First-principles data

1. diamond cubic Si (Fd-3m), Pt on Si's site, net spin 0 μB at charge 0 and 1 μB at charge -1: DD-r2SCAN (remark: the spin is unsure; such values missed their lab check) emission linewidth at 0 K for electron capture by the 0 charge state 0.11 eV
2. protolysis reaction NbF5(g) + (CH3)3CNH2(g) → Nb((CH3)3CNH)F4(g) + HF(g): transition-state theory with Eckart tunneling on ωB97M-V//ωB97X-D3(BJ) (remark: this method missed its lab check on rates; the pair may be trapped as a complex) log₁₀ reaction probability per collision (100 °C, high-pressure limit) -10.2, log₁₀ reaction probability per collision (200 °C, high-pressure limit) -9.1, log₁₀ reaction probability per collision (300 °C, high-pressure limit) -8.3, log₁₀ reaction probability per collision (400 °C, high-pressure limit) -7.8
3. gas-phase negative ion formation via e⁻ + SiI2 → SiI + I⁻: PBE0-D3(BJ)//ωB97X-D3(BJ) (remark: not checked against measurements) reaction threshold energy from thermochemistry at 0 K -0.09 eV
4. Ge–O bond cleavage in Ge(OH)3-OGe(OH)3 (a cluster model of GeO2) by HCl in aqueous solution, microsolvated by 3 additional H2O, c(preassociated etchant) = 1 mol/L, associative path: ωB97M-V/SMD//B3LYP-D4 (remark: this method missed its lab check) activation free energy at 25 °C (largest rise from the reactants or any earlier minimum) 20.6 kJ mol⁻¹, log10(k_Eyring/s⁻¹) per bond at 25 °C with 1 mol/L pre-associated etchant 9.2
5. Rh adatom on free-standing 1H-WS2 monolayer with a WS_3 vacancy cut from the upper face, one W removed with three of its S neighbours: HSE06+rVV10 on r2SCAN+rVV10 geometries (remark: not checked against measurements; leaving the opening costs more) activation energy for passing through the sheet from above, starting from the landing site 0.76 eV, through-sheet diffusion barrier from below, starting at the landing site 0.76 eV
6. aqueous binding of C2O4²⁻ to [Ca(H2O)9]²⁺ yielding [Ca(C2O4)(H2O)6] + 3 H2O, ligand, in any protonation state: oxalate: r2SCAN-D4/SMD//B3LYP-D4 with no outer waters (remark: the same calculation in ωB97M-V/SMD missed its lab check; the method's mean absolute error on like measurements is 8.8 log units) log10 of the association constant at 25 °C 12.0
7. clean α-Fe2O3(01-12) surface, reaction Fe* + AlCl3(g) → [1 Al in Fe's place]* + FeCl3(g) at a top Fe atom (originally bonded to 5 O), 1.35 nm² surface cell: rev-vdW-DF2//r2SCAN+rVV10 (remark: not checked against measurements) reaction energy of the conversion -0.27 eV
8. a-Si2N2O with mixed termination (1.7 NH2 + 3.4 OH + 3.4 NH per nm²), HfCl4 adsorbed, 1.18 nm² supercell: transition-state theory on optB88-vdW//r2SCAN+rVV10 (remark: not checked against measurements; includes a surface proton's move; one patch of a glass that a learned potential made; the slab has a lower form) E_a(molecular desorption, 250 °C) in the Arrhenius rate law 1.74 eV, log10 of the rate constant for non-dissociative desorption in s⁻¹ at 150 °C -2.9, log10 of the rate constant for non-dissociative desorption in s⁻¹ at 250 °C 1.0, log10 of the rate constant for non-dissociative desorption in s⁻¹ at 350 °C 3.7, log10 of the rate constant for non-dissociative desorption in s⁻¹ at 450 °C 5.7
9. the gas-phase reaction BCl3(NH2Me) → BCl3 + MeNH2: a collision-limit estimate on CCSD(T)//PBE0-D3(BJ) (remark: not checked against measurements) log10 of an upper bound on the high-pressure rate constant in s⁻¹ at 200 °C 4.4, log10 of an upper bound on the high-pressure rate constant in s⁻¹ at 300 °C 6.8, log10 of an upper bound on the high-pressure rate constant in s⁻¹ at 400 °C 8.5
10. a-InGaZnO4 cooled at a rate of 3 × 10¹² K/s, metal with a share of the trapped electrons at interstitial H (charge -1; with two electrons trapped on metals): DFT (r2SCAN) (remark: such values missed their lab check, which had only other elements; a learned potential made the glass; some sites may ionize in a larger cell; some sites aren't minima in HSE06; most sites include a lasting rearrangement of the glass; most sites are probably less stable than at charge +1) 6-site mean of the magnitude of C_Q = eQV_zz/h for In-115 bound to 5 O 229 MHz
11. alpha-Al2O3 (R-3c, rhombohedral), carbon in an interstitial position, spin-polarized, total moment 1 μB at charge state +3 and 0 μB at charge state +2: hybrid DFT (HSE06) (remark: the same atoms are lower as another defect; such values missed their lab check) emission linewidth at 0 K for electron capture by the +3 charge state 0.72 eV
12. V_O near the a-SiO2/1L-MoS2 interface, interface 1, depth 1.8 Å into a-SiO2, 2 silicon neighbors: HSE06+D3(BJ) (remark: one site in one model; this method missed its lab check) a_iso (29Si, atom with the most spin, q = +1) -1088.9 MHz
13. CCCC_ad → CCC_ad + C_ad step on the Si-terminated IrSi(011) slab (bulk cell with b < a < c): rev-vdW-DF2 (remark: not checked against measurements) surface reaction energy ΔE, each adsorbate in its own cell 0.95 eV
14. HF on CH3-passivated amorphous SiO2 with 4.1 Si-bound CH3 groups per square nanometre, molecularly adsorbed at 0.69 per nm²: r2SCAN+rVV10 (remark: one small patch, and a learned potential made the glass) shortest F-H···O hydrogen bond length, from adsorbate H to acceptor O 1.67 Å, largest F-H bond length change, adsorbed minus free molecule 0.023 Å
15. (0001) surface of β-Si3N4 terminated by NH2 (6.0 nm⁻²) and NH (6.0 nm⁻²), etch step (*N)2(*NH)Zr(NH2) + HCl(g) → (*N)2(*NH)ZrCl + NH3(g) (HCl replacing NH2; Zr in place of the reacting Si atom; the site also has a dative bond to *NH), 1.50 nm² surface cell: r2SCAN+rVV10 length of the new zirconium–chlorine bond in the reaction product 2.47 Å
16. GaSb-I, carbon substitutional on gallium, defects of charge +1 at 1 × 10²⁰ cm⁻³, no scattering by free electrons or holes: HSE06 (partly with r2SCAN force constants) + T-matrix and Boltzmann transport (remark: the same calculation in r2SCAN missed its lab check on dopants that give free carriers; the defect's scattering is probably a little low) loss of lattice thermal conductivity (LTC) at 300 K 30 %, defect contribution to the thermal resistivity at 300 K 10 m K/kW